Computed values

Within r2SCAN, Fᵢ–S_{N} in wurtzite GaN (charge 0, atom: Ga with 3 N at 1.92 to 1.93 Å and 1 S at 2.28 Å, 2.3 Å from the defect) is found to have a ground-state Bader charge of Ga of 1.55 e and a Δq_Bader(Ga) relative to the pristine bulk of -0.06 e.

Within r2SCAN, Si_{Ga}–Li_{Zn} in monoclinic InGaZnO₄ (space group P2/m, #10) (net charge 0, row-wise ordering of Ga and Zn atoms) is found to have a Q_Ga (Bader, single atom at r = 2.8 Å from the defect centre) of 1.94 e, a Q_O (Bader, single atom at r = 3.0 Å from the defect centre) of -1.31 e, a Q_O (Bader, single atom at r = 3.1 Å from the defect centre) of -1.29 e, a Q_O (Bader, single atom at r = 3.2 Å from the defect centre) of -1.51 e, a Q_O (Bader, single atom at r = 3.5 Å from the defect centre) of -1.32 e and a Q_Ga (Bader, single atom at r = 3.6 Å from the defect centre) of 1.93 e.

V_{As}–N_{As} in zinc-blende GaAs (charge +1, atom: Ga with 1 N at 1.97 Å and 2 As at 2.45 Å, 2.0 Å from the defect) was studied in r2SCAN, where its ground-state Bader charge of Ga equals 0.86 e and its Δq_Bader(Ga) relative to the pristine bulk equals 0.19 e.

Within r2SCAN, V_{O}–C_{O} in monoclinic Ga₂O₃ (O site (3 × Ga, 1.84–1.94 Å) + O site (4 × Ga, 1.87–2.07 Å), q = -2) is found to have a Q_Ga (Bader, single atom at r = 2.9 Å from the defect centre) of 1.29 e, a Q_O (Bader, single atom at r = 3.0 Å from the defect centre) of -1.30 e, a Q_O (Bader, single atom at r = 3.2 Å from the defect centre) of -1.33 e, a Q_Ga (Bader, single atom at r = 3.2 Å from the defect centre) of 1.77 e, an O Bader charge averaged over 2 atoms located 3.8 Å from the center of the defect of -1.29 e and a Q_O (Bader, single atom at r = 3.9 Å from the defect centre) of -1.32 e.